Task: estimate the LDA result for triclinic NbTaY2O8 (P-1) (remark: doubtful: it includes the strain energy of another functional's geometry).
Answer: YNbO4–YTaO4 mixing energy (P21/c endmembers as reference) 0.094 meV atom⁻¹